O/Ru(1 ML)/Pt(111) (30 L O$_{2}$ dosed at 400 K) / r2SCAN (VASP) / adsorption energy of the last O atoms: -2.77 eV / mean O adsorption energy: -3.04 eV